DFT results

When monoclinic RbTlPuCl$_{6}$ (rubidium thallium plutonium chloride) (Cc) is calculated with r2SCAN+U, the main component V$_{zz}$ of the EFG tensor at Rb is 0.90 ×10²¹ V/m², the EFG asymmetry (Rb) is 0.25, the unsigned quadrupole coupling constant (QCC) of Rb is 2.91 MHz, the highest NQR transition frequency for Rb is 1.47 MHz, the main component V$_{zz}$ of the EFG tensor at Tl is 1.80 ×10²¹ V/m² and the EFG asymmetry (Tl) is 0.29.
When K2BaMnBr6 (P21/c) is calculated with r2SCAN+U+rVV10, the main component V$_{zz}$ of the EFG tensor at K is -1.08 ×10²¹ V/m², the EFG asymmetry (K) is 0.58, the unsigned quadrupole coupling constant (QCC) of K is 1.57 MHz, the highest NQR transition frequency for K is 0.829 MHz, the main component V$_{zz}$ of the EFG tensor at Ba is 1.23 ×10²¹ V/m² and the EFG asymmetry (Ba) is 0.96.
When hexagonal Sr-Ni-Al compound SrNi$_{2}$Al (P6$_{3}$/mmc) is calculated with r²SCAN, the main component V$_{zz}$ of the EFG tensor at Sr is -10.4 ×10²¹ V/m², the EFG asymmetry (Sr) is 0.00, the unsigned quadrupole coupling constant (QCC) of Sr is 77.0 MHz, the highest NQR transition frequency for Sr is 12.8 MHz, the main component V$_{zz}$ of the EFG tensor at Ni is 3.68 ×10²¹ V/m² and the EFG asymmetry (Ni) is 0.00.
When monoclinic Rb$_{2}$MgU$_{2}$Te$_{6}$ (rubidium magnesium uranium telluride) (C2/m) is calculated with r2SCAN+rVV10, the main component V$_{zz}$ of the EFG tensor at Rb is -3.46 ×10²¹ V/m², the EFG asymmetry (Rb) is 0.02, the unsigned quadrupole coupling constant (QCC) of Rb is 11.2 MHz, the highest NQR transition frequency for Rb is 5.59 MHz, the main component V$_{zz}$ of the EFG tensor at Mg is -0.153 ×10²¹ V/m² and the EFG asymmetry (Mg) is 0.94.
When monoclinic CsUCl$_{5}$ (cesium uranium chloride) (C2/c) is calculated with r2SCAN+U, the main component V$_{zz}$ of the EFG tensor at Cs is -2.56 ×10²¹ V/m², the EFG asymmetry (Cs) is 0.10, the unsigned quadrupole coupling constant (QCC) of Cs is 0.213 MHz and the highest NQR transition frequency for Cs is 0.046 MHz.
We ran r²SCAN on Sr2MgAu4In3 (P-4m2) and found that its main component V$_{zz}$ of the EFG tensor at Sr is 1.02 ×10²¹ V/m², its EFG asymmetry (Sr) is 0.24, its unsigned quadrupole coupling constant (QCC) of Sr is 7.53 MHz, its highest NQR transition frequency for Sr is 1.25 MHz, its main component V$_{zz}$ of the EFG tensor at Mg is 0.79 ×10²¹ V/m² and its EFG asymmetry (Mg) is 0.00.
When rhombohedral Ba-Ag-Al compound BaAgAl$_{2}$ (R$\bar{3}$m) is calculated with r²SCAN, the main component V$_{zz}$ of the EFG tensor at Al is 1.37 ×10²¹ V/m², the EFG asymmetry (Al) is 0.00, the unsigned quadrupole coupling constant (QCC) of Al is 4.87 MHz and the highest NQR transition frequency for Al is 1.46 MHz.
When trigonal K$_{3}$V$_{5}$O$_{14}$ (potassium pentavanadate) (P31m) is calculated with r²SCAN, the main component V$_{zz}$ of the EFG tensor at K is 1.41 ×10²¹ V/m², the EFG asymmetry (K) is 0.84, the unsigned quadrupole coupling constant (QCC) of K is 2.06 MHz and the highest NQR transition frequency for K is 1.15 MHz.
When Pt3As2 (Ibam) is calculated with r²SCAN, the main component V$_{zz}$ of the EFG tensor at As is 9.71 ×10²¹ V/m², the EFG asymmetry (As) is 0.45, the unsigned quadrupole coupling constant (QCC) of As is 73.0 MHz and the highest NQR transition frequency for As is 37.7 MHz.
We ran r2SCAN+rVV10 on Cs3BeCl5 (I4/mcm) and found that its main component V$_{zz}$ of the EFG tensor at Be is 0.00 ×10²¹ V/m².
We ran r²SCAN on rhombohedral La-Mg-Zn compound La$_{2}$Mg$_{16}$Zn (R3m) and found that its main component V$_{zz}$ of the EFG tensor at Zn is -1.05 ×10²¹ V/m², its EFG asymmetry (Zn) is 0.00, its unsigned quadrupole coupling constant (QCC) of Zn is 3.09 MHz and its highest NQR transition frequency for Zn is 0.927 MHz.
We ran r²SCAN on tetragonal Fe-Ru-Zn-Ga compound FeRu$_{4}$ZnGa$_{2}$ (P4/mmm) and found that its main component V$_{zz}$ of the EFG tensor at Fe is -0.29 ×10²¹ V/m², its EFG asymmetry (Fe) is 0.88, its main component V$_{zz}$ of the EFG tensor at Ru is 1.91 ×10²¹ V/m², its EFG asymmetry (Ru) is 0.36, its unsigned quadrupole coupling constant (QCC) of Ru is 21.3 MHz and its highest NQR transition frequency for Ru is 6.23 MHz.